Computed values

a-InGaZnO4, O atom (bonded to 2 In, 1 Ga and 1 Zn; 3.22 Å from the defect) at interstitial H (charge +1; as a hydroxyl; nearest metals In at 2.6 Å, In at 2.7 Å, Ga at 3.0 Å, Ga at 3.0 Å and Zn at 3.4 Å)
functional: r2SCAN meta-GGA
remark: not checked against measurements; a learned potential made the glass; without the cell's charged background, about 0.2 eV higher per unit of positive charge; with the core hole its sign may differ
initial-state O 1s core-level binding energy shift relative to the O average in the defect-free film: 0.00 eV
O 1s BE shift (initial state only, same atom, defective minus pristine): -0.24 eV

α-cristobalite SiO2(101) with 4.9 single silanols per nm², reaction O-TaCl4* + BH3 → O-TaHCl3* + BH2Cl (ligand swap with a co-reactant; following O-H* + TaCl5 → O-TaCl4* + HCl; the grafted Ta is bonded to one O and one OH of the surface), 1.63 nm² cell
functional: RPBE//r2SCAN+rVV10
remark: not checked against measurements; the saddle may be that of another motion
surface reaction barrier from the adsorbed reactant, E_act: 0.77 eV
transition state energy with respect to the isolated reactants: 0.31 eV
reverse activation energy from the adsorbed products: 0.34 eV
overall reaction barrier, maximum energy rise from any state to a subsequent state, including product desorption: 0.77 eV